Q: What does DFT-PBEsol give for RuCo2Ga4 [#139]?
A: The electron spin polarization in an energy window around EF is 3.71 %.

Task: estimate the DFT-PBEsol result for a (100) film of YbRu2Si2 (about 8 Å thick, with Co for the outermost Ru).
Answer: electron spin polarization in an energy window around EF -39.27 % and largest on-site spin moment 0.365 μ_B

Task: estimate the rVV10 result for a neutral interstitial H atom (H_i) in MnFeBr4 [#166] (24-site supercell).
Answer: electron spin polarization in an energy window around EF -99.84 %, total magnetization of the cell 35 μ_B and largest on-site spin moment 4.508 μ_B

Q: What does vdW-DF-cx give for a (100) film of Ti2Pd2In (thickness: approx. 11 Å, indexing: ordered cell, substitution: Pt for outermost Pd)?
A: The electron spin polarization in an energy window around EF is 10.07 % and the largest on-site spin moment is 0.481 μ_B.

Q: What does DFT (LDA) give for the (110) surface of IrCo2Al [P4/mmm] (7.4 Å film)?
A: The electron spin polarization in an energy window around EF is -13.17 % and the largest on-site spin moment is 0.707 μ_B.

Q: What does optPBE-vdW give for substitutional Si on the Ga site (Si_Ga) in Ti6Ga2C [#225] (site fraction 1/8) (remark: doubtful: the average over energy may be far from the value at the Fermi level itself, and can even change the other way)?
A: The electron spin polarization in an energy window around EF is -0.92 %.

Q: What does DFT-HSE06 give for Cl substituting for O in PuO2 [Fm-3m] (1 in 16) (remark: doubtful)?
A: The electron spin polarization in an energy window around EF is 100 %.

Task: estimate the r2SCAN+rVV10 result for a neutral Tl-on-V antisite in Tl2VF6 [Fm-3m] (36-atom cell).
Answer: electron spin polarization in an energy window around EF 99.92 %, total magnetization of the cell 2 μ_B and largest on-site spin moment 0.587 μ_B

Task: estimate the vdW-DF-cx result for a (001)-oriented NiCu surface [#12] (17.0 Å thin film) (remark: doubtful).
Answer: electron spin polarization in an energy window around EF -41.55 %

Q: What does DFT-HSE06 give for substitutional Mn on the Ta site (Mn_Ta) (8-fold site) in Ta3Ru4Al [#166] (site fraction 1/12) (remark: doubtful)?
A: The electron spin polarization in an energy window around EF is 14.60 % and the total magnetization of the cell is 4.292 μ_B.

Q: What does DFT-PBEsol give for Mn4Co4SiGe3 [Pm]?
A: The electron spin polarization in an energy window around EF is -28.04 %, the largest on-site spin moment is 2.979 μ_B and the excess enthalpy over a mechanical mixture of Pnma MnCoSi and Pnma MnCoGe is 2.046 meV atom⁻¹.

Q: What does DFT-PBEsol give for a (110)-oriented MnFe3PtNi3 surface [#99] (3.7 Å thin film) (remark: doubtful)?
A: The electron spin polarization in an energy window around EF is -49.13 %.